[SevenNet-0 (machine-learned potential)] Sr2BaIn [No. 99]: minimum optical phonon frequency ω_min at the Γ point (imaginary modes negative) = 40.38 cm⁻¹
[PBEsol] In3Ga2P2Sb3 [No. 160]: minimum optical phonon frequency ω_min at the Γ point (imaginary modes negative) = 26.74 cm⁻¹